First-principles data

DFT (LDA) gives ZrTiSi<sub>4</sub> (010) (space group Amm2, orthorhombic) (5.4 Å film) (remark: doubtful: it includes the strain energy of another functional's geometry) a surface energy per unit area of 2.40 J m-2.